Compound, Symmetry, Functional, Remark, Result, measured
Pb3BaBr4F4, No. 99, r²SCAN shifted to the HSE06 gap with spin–orbit coupling, -, ordinary refractive index at 589 nm 2.27; refractive index along the c axis at 589 nm 2.12, -
Ag4ZrSc, No. 123, r2SCAN, "metallic, and in good metals electrons carry most of the heat", "Pugh's ductility index (B/G) 2.96; longitudinal sound velocity 4.35 km s⁻¹; S-wave velocity V_S 2.10 km s⁻¹; v_m 2.36 km s⁻¹; Debye temperature (Θ_D) 265 K; κ_ph,min 0.68 W m⁻¹ K⁻¹", -
ZnN6O14, No. 43, r²SCAN+rVV10 shifted to the HSE06 gap, -, static refractive index n(0) 1.79; optical permittivity ε_opt 3.20; index of refraction at 589 nm 1.87; long-wavelength birefringence 0.143; birefringence at 589 nm 0.193; Abbe number 11, -
FeCo3N4, No. 121, r2SCAN, -, lightness (L*) 85; CIELAB red-green coordinate a* 0.00; CIELAB b* 3; CIELAB chroma C* 3, -
Tb2SnS5, Pbam, r2SCAN, -, shear elastic modulus 48.5 GPa; Young's modulus of elasticity 122 GPa; Poisson ratio 0.26; mass per unit volume 5.91 g/cm^3; bulk modulus B 84.5 GPa; universal anisotropic index 0.10, "density = 6.002 g/cm³ (orthorhombic, from X-ray cell)"
Fe6CrGe, No. 123, r2SCAN, -, Ge 4p electron count per atom (filled states) 3.4; band center ε_4p − E_F of occupied Ge states -4.67 eV, -
Pu3NaK4O12, No. 12, r²SCAN+U, -, shortest Pu–O bond length 1.85 Å; shortest Na–O bond length 2.40 Å; shortest K–O bond length 2.93 Å, -
AlTaO4 (aluminum tantalate), No. 14, r2SCAN, -, computed minimum vertical band gap in the presence of SOC 2.88 eV, -
PaGaBaO5, No. 15, r2SCAN, -, mean atoms-in-molecules (AIM) basin volume for Ba 25.1 Å³; mean atoms-in-molecules (AIM) basin volume for Ga 9.5 Å³; mean atoms-in-molecules (AIM) basin volume for Pa 15.7 Å³; mean atoms-in-molecules (AIM) basin volume for O 16.6 Å³, -
Y12Ge5S28, No. 1, r²SCAN shifted to the HSE06 gap, -, "n (λ = 589 nm, E at 41° to c) 2.79; refractive index at 589 nm in a direction 33° from the a axis 2.80; refractive index n at 40° from [010] (λ = 589 nm) 2.84", -
HgS (mercury sulfide), No. 59, r²SCAN+rVV10, -, m*_e (∥ layers) 0.088 mₑ; m*_DOS (electrons) 0.10 mₑ; conduction-band effective DOS at 300 K 7.9e+17 cm^-3; spacing of the two lowest CBs 1.45 eV; hole effective mass m_p* 0.31 mₑ; in-plane hole effective mass 0.22 mₑ, -
Ir2Ti4N, No. 227, r2SCAN, -, mean atoms-in-molecules (AIM) basin volume for Ti 9.5 Å³; mean atoms-in-molecules (AIM) basin volume for Ir 23.8 Å³; mean atoms-in-molecules (AIM) basin volume for N 11.8 Å³, -
C7H7Cl2N, No. 14, r²SCAN+rVV10, -, effective mass of electrons 3.80 mₑ, -
PdCoSr2O6, No. 2, r²SCAN+U, -, convex hull distance ΔE_hull 25 meV per atom; mass per unit volume 5.87 g/cm^3, -
C18H12BeN2O2S2, No. 41, r²SCAN+rVV10, -, heat of formation -0.2 eV atom⁻¹, -
VFeZnO4, No. 12, r²SCAN+U, -, effective DOS N_v (T = 300 K) 7.7e+19 cm^-3; energy offset ΔE to the next same-spin valence band 0.03 eV; depth of the opposite-spin valence-band top below the VBM 1.24 eV, -
Fe2ZrGeC, No. 63, r2SCAN, -, heat of formation -0.3 eV atom⁻¹, -
PaPr2Cs2S6, No. 12, r²SCAN+rVV10, -, m*_DOS (electrons) 0.80 mₑ; conduction-band effective DOS at 300 K 1.8e+19 cm^-3; ΔE to next CB (same spin) 0.10 eV; separation between E_c↑ and E_c↓ 0.07 eV; hole effective mass m_p* 27 mₑ; density of states effective mass of holes 8.3 mₑ, -
PdRh3B2, No. 12, r2SCAN, -, 450 nm reflectance 49 %; 550 nm reflectance 57 %; 633 nm reflectance 62 %; 650 nm reflectance 63 %, -
IrNpPbO6, No. 163, HSE06, -, computed bandgap energy 1.4 eV, -
K2Cs3P4, No. 12, r²SCAN+rVV10, -, hole effective mass at 3° from the c axis 1.2 mₑ; b-axis hole effective mass 3.4 mₑ; m_h at 3° to the (100) plane normal 8.2 mₑ, -
BiYbSr2Na3As2, No. 38, r²SCAN+rVV10, -, electric field gradient V_zz at Sr 5.57 ×10²¹ V/m²; (V_xx − V_yy)/V_zz at the Sr site 0.19; Sr quadrupolar coupling magnitude 41.1 MHz; highest Sr NQR frequency 6.83 MHz; electric field gradient V_zz at Bi -32.9 ×10²¹ V/m²; (V_xx − V_yy)/V_zz at the Bi site 0.02, -
WFe2Ni2, C2/m, r2SCAN, -, electronic DOS at the Fermi energy 0.56 per eV per atom, -
MnAgSe2, No. 164, r2SCAN, -, interband part of Im ε(ω) at a photon energy of 0.5 eV 59; interband part of Im ε(ω) at a photon energy of 0.75 eV 35; interband part of Im ε(ω) at a photon energy of 1 eV 11; interband part of Im ε(ω) at a photon energy of 1.25 eV 7.7; interband part of Im ε(ω) at a photon energy of 1.5 eV 4.7; interband part of Im ε(ω) at a photon energy of 2 eV 4.0, -